Ba2BiI in R-3m, (10-10) surface, 13.1 Å film; HISS (remark: doubtful: it includes the strain energy of another functional's geometry); surface energy: 0.63 J/m²
Zr2Pt3Se10 in C2/m, sheet, 2 layers; LDA; electron affinity: 4.95 eV
CuZnF5 in C2/c, neutral F vacancy (site 1 of 3), 28-atom cell; WC (remark: not the ground state; doubtful: the moment doesn't fit the electron count, so bands are partly filled on this k-mesh); net spin moment of the cell: 4.897 μB; largest spin moment on one atom: 0.987 μB
MgIn2GeN4 in No. 121, Al substituting for Mg, 1/5 substitution; r2SCAN; lattice constant a: 4.795 Å; lattice constant c: 9.431 Å; mean distance from the doped site to its 4 nearest neighbours: 1.945 Å; change in volume per atom: -0.322 %
La2Pt3Zn2 in P21/m, Au substituting for Zn, 1 in 8; r2SCAN+D3(BJ)-ATM; substitution energy: 0.18 eV
Nb3Au2 in No. 139, Si substituting for Nb (next to 5 Au and 9 Nb), x_Si = 16.7%; r2SCAN; density of states within about 0.4 eV of the Fermi level: 0.690 states/eV per atom
Pd4Ge in No. 65, neutral H interstitial defect, 30-site supercell; HSEsol; density of states within about 0.4 eV of the Fermi level: 0.304 states/eV per atom
YZrCoNiAl in No. 25; r2SCAN; formation energy: -0.40 eV per atom
TaS2, N substituting for S in a sheet, 12.5% N; r2SCAN (remark: doubtful); work function: 5.11 eV
HfCu2Al in P63/mmc, neutral Al-on-Hf antisite, 32-atom cell, from the pure elements; r2SCAN+D3(BJ)-ATM; formation energy: 1.42 eV
LaScNi2Ga2(10-10) surface in No. 164, 7.4 Å slab; r2SCAN+rVV10 (remark: doubtful: the cells may differ in a second way, such as a distortion that only some of them made, so their differences needn't come from the stated change); surface energy: 1.39 J/m²
Pd5SnSe2 in No. 139, 2D sheet, 2-layer-thick film; rVV10; work function: 4.96 eV
VSnSe4 in No. 2; r2SCAN+D3(BJ); magnetic moment: 0.19 μB per atom
WTi3Mo2C6(1 1 0) surface in No. 12, 8.6 Å slab; HSE06; calculated band gap: 0.00 eV
FrK2As in Fm-3m, (110) surface, 8.8 Å film; r2SCAN+D4; electron affinity: 2.31 eV
CdSn3Zn2O6 in Pm, neutral Cd interstitial, 24-atom cell; HISS; calculated widest gap near the Fermi level: 0.949 eV; calculated gap between filled and empty levels: 0.949 eV
ordered CsLiSe0.25S0.75 in No. 8; PBEsol (remark: doubtful: it relaxed to a cell whose proportions differ from the given one's by over 8%); formation energy: -1.03 eV per atom
Fe2PtNiN in No. 123, Ru substituting for Fe, 1/12 substitution; r2SCAN+rVV10 (remark: doubtful: it includes the strain energy of another functional's geometry); substitution energy: 1.25 eV
D022 NbAl3 in I4/mmm, Co substituting for Al (site 2 of 2), 1 in 27; HSE06; density of states within about 0.4 eV of the Fermi level: 0.208 states/eV per atom; spin polarisation near the Fermi level: -4.24 %; largest spin moment on one atom: 2.004 μB
Mg5Zn2In in No. 69, neutral Zn antisite on the In site, 32-site supercell; PBEsol; density of states within about 0.4 eV of the Fermi level: 0.381 states/eV per atom
W2B in I4/mcm, neutral B vacancy, 24-atom cell, W-rich; PET-MAD-S 1.6 (machine-learned potential); formation energy: 1.02 eV
RhPS in No. 198; BEEF-vdW; median energy of the optical transitions: 3.111 eV
ScIrGa(0 0 1) surface in No. 62, 3.7 Å slab; r2SCAN; work function: 3.93 eV
Y2GaTe in No. 63; HSE06 (remark: doubtful: it includes the strain energy of another functional's geometry); formation energy: -1.21 eV per atom
ilmenite zinc tin trioxide, Be substituting for Sn, 1/8 substitution; PBEsol+U; net spin moment of the cell: 1.999 μB; largest spin moment on one atom: 0.304 μB
Nb3MoRu(1 1 0) surface in No. 63, 8.7 Å slab; r2SCAN+SOC (remark: doubtful: it includes the strain energy of another functional's geometry); surface energy: 2.84 J/m²
ordered Fr2KI2.5Cl0.5 in No. 164; r2SCAN; electron effective mass: 0.36 electron masses
CsKZnSn in No. 40; PET-OMAD-S (machine-learned potential); shear modulus (Hill average): 5.87 GPa; Young's modulus (Hill average): 15.32 GPa; Poisson's ratio (Hill average): 0.304; longitudinal speed of sound in a polycrystal: 2.325 km/s; transverse speed of sound in a polycrystal: 1.234 km/s; elastic Debye temperature: 121.8 K
Hf4VC5 in No. 166, neutral C vacancy defect (site 2 of 3), vs. pure elements, 30 atoms/cell; MACE-MPA-0 (machine-learned potential); formation energy: -0.08 eV
Ca4Pt3(0001) surface in No. 166, 7.9 Å slab; r2SCAN+SOC; work function: 2.42 eV
Ti3Cu in No. 123; LDA; density of states within about 0.2 eV of the Fermi level: 0.916 states/eV per atom; mean Fermi velocity: 2.213 10⁵ m/s
W2TlInO2Br8 in No. 2; r2SCAN+rVV10; formation energy: -1.18 eV per atom